revTPSS gives silicon(IV) bromide (C2/c, no. 15) (8 GPa) a direction-averaged hole mass mh (harmonic mean) of 1.214 m0. optB88-vdW predicts that Ca2Cu5Al2 (P4/mmm, no. 123) (remark: doubtful) has an electronic DOS in a window of about ±0.2 eV centered on the Fermi energy of 0.501 states/eV per atom. MS1 predicts that CaPbY4O8 (F-43m, no. 216) has a me* of 0.70 m0. DFT (r2SCAN) predicts that As4Te3 (R-3m, no. 166) has a second-order elastic constant C33 of 22.90 GPa, a second-order elastic constant C44 of 26.06 GPa, a Poisson's ratio (Hill) of 0.228, a longitudinal wave speed cL in a polycrystal of 3.192 km/s, a transverse acoustic velocity vT in polycrystalline form of 1.895 km/s and a Debye characteristic temperature from elastic data of 209.3 K. DFT (PBEsol) predicts that Y3Rh2ZnIn3 (P-62m, no. 189) has a volume per atom of 20.7 Å^3/atom. DFT (r2SCAN) predicts that Mg3Zn2STe4 (R3m, no. 160) has a density of 4.191 g/cm3, a mean nearest-neighbor separation of 2.633 Å, a lattice parameter a of 4.359 Å, a cell parameter along the c axis of 53.90 Å and an average distance from the Mg site to its 4 nearest neighbors of 2.723 Å. DFT (r2SCAN) predicts that La2CoSiGe (Cm) (-1.6% uniaxial strain along [100]) has an electronic DOS in a window of about ±0.2 eV centered on the Fermi energy of 0.746 states/eV per atom. PET-MAD-S 1.6 (machine-learned potential) gives Mg4LaAl3 (P4/mmm) a volume per atom of 23.9 Å^3/atom. PET-OMAD-S (machine-learned potential) predicts that Mg2ZnAs2 (Ibam, no. 72) (uniaxial [001] strain of +3%) has an E(ε) − E(0) of 2.928 meV per atom and a longitudinal stress in uniaxial tension (+) or compression (−) of 1.584 GPa. Stillinger-Weber (force field) gives Cd3Hg2ZnTe6 (P3m1, no. 156) ((0001)-plane biaxial strain: +2.4%) a volume per atom of 33.7 Å^3/atom. DFT (PBEsol) gives SmPt2Zn2 (P4/mmm, no. 123) ((110) biaxial strain, ε∥ = +1.6%, ε⊥ = 0) (remark: doubtful) an electronic DOS in a window of about ±0.2 eV centered on the Fermi energy of 2.413 states/eV per atom. DFT (PBEsol) gives Ba2SrSn3O9 (Cmmm, no. 65) a density of 6.904 g/cm3, a mean nearest-neighbor separation of 2.215 Å, a lattice parameter a of 5.807 Å, a lattice constant b of 17.41 Å, a cell parameter along the c axis of 4.104 Å and an average distance from the Sn site to its 6 nearest neighbors of 2.052 Å. SOGGA gives Zn2In2GaGe (P-1, no. 2) (P-1-ordered, unlike-pair fraction 67%) (remark: doubtful: it includes the strain energy of another functional's geometry) a formation energy per atom of 0.07 eV/atom. DFT (r2SCAN) predicts that Ti4MoRh3 (P4/mmm) has a formation energy per atom of -0.69 eV/atom. HSE12 gives CuMn2NbO6 (R3) a calculated band gap of 2.25 eV. DFT (r2SCAN) gives cubic double perovskite strontium aluminum niobate ((111)-plane biaxial strain: +1.5%) an E(ε) − E(0) of 6.453 meV per atom and a direction-averaged in-plane stress σip (positive for tension) of 5.713 GPa. rev-vdW-DF2 predicts that Bi3SbSeTe5 (Pm, no. 6) ((001) biaxial strain, ε∥ = +1%, ε⊥ = 0) has an E(ε) − E(0) of 1.766 meV per atom and a direction-averaged in-plane stress σip (positive for tension) of 0.848 GPa. M06-2X predicts that C4H3FeO4P (Cc, no. 9) has a calculated band gap of 7.51 eV. DFT (PBEsol) predicts that Ga4C3 (R-3m, no. 166) has a second-order elastic constant C33 of 258.4 GPa, a second-order elastic constant C44 of 89.91 GPa, a Poisson's ratio (Hill) of 0.218, a longitudinal wave speed cL in a polycrystal of 6.816 km/s, a transverse acoustic velocity vT in polycrystalline form of 4.093 km/s and a Debye characteristic temperature from elastic data of 584.6 K. rVV10 predicts that α-Bi2SeO5 (Aem2) (+4.5% biaxial strain in the (010) plane) has an E(ε) − E(0) of 18.96 meV per atom and a direction-averaged in-plane stress σip (positive for tension) of 3.704 GPa. DFT (PBEsol) gives NaScAg2Cl6 (R3) (at 3 GPa) a volume per atom of 21.5 Å^3/atom. HSE06+D3 gives C8H2Cl4O4 (C2/m, no. 12) a calculated band gap of 4.60 eV. DFT (r2SCAN) predicts that Hf3Zr2N4 (C2/m, no. 12) ((001)-plane biaxial strain: -2.4%) has a volume per atom of 12.7 Å^3/atom. DFT (r2SCAN) predicts that TaNb4N5 (R-3m, no. 166) (6 GPa) has a volume per atom of 10.5 Å^3/atom. PBEsol+DMFT predicts that Mn4CoGa (C2/m) has a largest lasting magnetic moment of any d shell in the paramagnetic regime of 1.701 Bohr magnetons, a largest unscreened (instantaneous) d-shell local moment of 2.555 Bohr magnetons and an effective mass enhancement of 2.982. PET-MAD-S 1.6 (machine-learned potential) predicts that Cu5In4 (I4/mmm, no. 139) has a volume per atom of 16.4 Å^3/atom. DFT (r2SCAN) predicts that PbMg7S6Se2 (P3m1, no. 156) has a formation energy per atom of -1.44 eV/atom. LMBJ gives Na2HgSnSSe3 (Cm, no. 8) a calculated band gap of 1.55 eV. r2SCAN+rVV10 gives CsLuCl2Br2 (R3m, no. 160) (2 GPa) a calculated band gap of 4.80 eV. hybrid DFT (HSE06) predicts that Rb2InBr4Cl (I4mm) has a volume per atom of 39.2 Å^3/atom. PET-OMat-S (machine-learned potential) predicts that W7Ni (Im-3m, no. 229) has a volume per atom of 15.6 Å^3/atom. PET-OMAD-S (machine-learned potential) predicts that TiCu5 (F-43m) has a volume per atom of 12.3 Å^3/atom.